Simulation summary

We ran LAK on r²SCAN geometries on an O atom (bonded to 2 In, 1 Ga and 1 Zn; 2.88 Å from the defect) at an O vacancy holding one H (charge -1; as H on metal; the missing O was bonded to 2 In and 2 Zn; nearest metals Zn at 1.8 Å, Zn at 1.9 Å, In at 2.4 Å, In at 3.1 Å and Zn at 3.5 Å) in amorphous In-Ga-Zn oxide (In:Ga:Zn = 2:1:3) (remark: such values missed their lab check; a learned potential made the glass; the structure isn't a minimum in HSE06; it may ionize in a larger cell; metals trap two of the electrons, and in HSE06 such forms are almost never as stable as charge +1) and found that its nuclear quadrupole coupling constant C_Q of ¹⁷O is 2.12 MHz. We ran HSE06 on r²SCAN geometries on an O atom (bonded to 2 In and 1 Ga at 1.83 to 2.18 Å) in amorphous indium gallium zinc oxide with an atomic ratio of In:Ga:Zn = 3:2:1 (quenched, defect-free, sample ID 3) (remark: such values missed their lab check; a learned potential made the glass) and found that its nuclear quadrupole coupling constant C_Q of ¹⁷O is 4.69 MHz. When an O atom (bonded to 3 Ga; 3.46 Å from the defect) (the higher in coupling of 2 such) at interstitial H (charge +1; as a hydroxyl; nearest metals Ga at 2.3 Å, Ga at 2.3 Å, Ga at 2.5 Å, Ga at 2.5 Å and Ga at 3.1 Å) in amorphous Ga2O3 is calculated with DFT-r2SCAN (remark: such values missed their lab check; a learned potential made the glass), the nuclear quadrupole coupling constant C_Q of ¹⁷O is 6.74 MHz and the EFG asymmetry parameter η is 0.33. We ran HSE06 on r²SCAN geometries on an O atom (bonded to 3 Ga at 1.83 to 1.98 Å) in a-GaZnO (Ga:Zn = 5:1) (quenched, defect-free, sample ID 6) (remark: such values missed their lab check; a learned potential made the glass) and found that its nuclear quadrupole coupling constant C_Q of ¹⁷O is 4.76 MHz. We ran HSE06 on r²SCAN geometries on an O atom (bonded to 2 Ga and 1 Zn; 3.00 Å from the defect) at an O vacancy (charge 0; the missing O was bonded to 3 Ga; nearest metals Ga at 2.2 Å, Ga at 2.3 Å, Ga at 2.3 Å, Zn at 2.8 Å and Ga at 3.1 Å) in amorphous indium gallium zinc oxide with an atomic ratio of In:Ga:Zn = 1:4:1 (remark: such values missed their lab check; a learned potential made the glass; includes a lasting rearrangement of the glass) and found that its nuclear quadrupole coupling constant C_Q of ¹⁷O is 5.23 MHz. We ran HSE06 on r²SCAN geometries on an O atom (bonded to 4 Zn at 1.97 to 2.00 Å) in amorphous In-Ga-Zn oxide (In:Ga:Zn = 1:3:6) (defect-free, quenched sample 7) (remark: such values missed their lab check; a learned potential made the glass) and found that its nuclear quadrupole coupling constant C_Q of ¹⁷O is 1.80 MHz. We ran LAK on r²SCAN geometries on an O atom (neighbours Ga at 1.98 Å (which has 4 O), Ga at 2.16 Å (6 O), In at 2.19 Å (6 O), In at 2.24 Å (5 O); 2.29 Å from the defect) at an O vacancy holding one H (charge +1; as H on metal; the missing O was bonded to 1 In and 2 Ga; nearest metals Ga at 1.8 Å, Ga at 2.0 Å, In at 2.6 Å, In at 3.3 Å and In at 3.3 Å) in amorphous In-Ga oxide (In:Ga = 2:1) (remark: such values missed their lab check; a learned potential made the glass) and found that its nuclear quadrupole coupling constant C_Q of ¹⁷O is 1.42 MHz and its EFG asymmetry parameter η is 0.67. We ran HSE06 on r²SCAN geometries on an O atom (bonded to 3 Ga and 1 Zn at 1.94 to 2.11 Å) in amorphous indium gallium zinc oxide with an atomic ratio of In:Ga:Zn = 2:3:1 (quenched, defect-free, sample ID 5) (remark: such values missed their lab check; a learned potential made the glass) and found that its nuclear quadrupole coupling constant C_Q of ¹⁷O is 1.64 MHz. When an O atom (bonded to 1 Ga and 2 Zn; to 2 Ga and 2 Zn without the defect; 3.27 Å from the defect) at an O vacancy (charge 0; the missing O was bonded to 3 Ga; nearest metals Ga at 1.3 Å, Ga at 1.8 Å, Ga at 2.9 Å, Zn at 3.4 Å and Ga at 3.5 Å) in a-GaZnO (Ga:Zn = 2:1) is calculated with HSE06 on r²SCAN geometries (remark: such values missed their lab check; a learned potential made the glass; includes a lasting rearrangement of the glass), the nuclear quadrupole coupling constant C_Q of ¹⁷O is 5.00 MHz. When an O atom (bonded to 2 In and 2 Zn; 3.27 Å from the defect) at an O vacancy (charge +2; the missing O was bonded to 2 Ga and 2 Zn; nearest metals Ga at 2.1 Å, Zn at 2.2 Å, Zn at 2.3 Å, Ga at 2.4 Å and In at 3.4 Å) in melt-quenched amorphous InGaZnO$_{4}$ (quench rate 3 K/ps) is calculated with HSE06 on r²SCAN geometries (remark: such values missed their lab check; a learned potential made the glass; the sign means little, as η is near 1), the nuclear quadrupole coupling constant C_Q of ¹⁷O is 1.93 MHz. We ran DFT-r2SCAN on an O atom (bonded to 2 In and 2 Ga at 1.86 to 2.47 Å) in amorphous In-Ga oxide (In:Ga = 1:2) (defect-free, quenched sample 5) (remark: such values missed their lab check; a learned potential made the glass) and found that its nuclear quadrupole coupling constant C_Q of ¹⁷O is 3.58 MHz and its EFG asymmetry parameter η is 0.54. When an O atom (bonded to 3 Ga; 2.66 Å from the defect) at an O vacancy (charge +2; the missing O was bonded to 1 In and 2 Ga; nearest metals In at 2.4 Å, Ga at 2.9 Å, In at 3.3 Å, Ga at 3.4 Å and Ga at 3.5 Å) in a-InGaO (In:Ga = 1:1) is calculated with DFT-r2SCAN (remark: such values missed their lab check; a learned potential made the glass; includes a lasting rearrangement of the glass), the nuclear quadrupole coupling constant C_Q of ¹⁷O is 4.85 MHz and the EFG asymmetry parameter η is 0.46.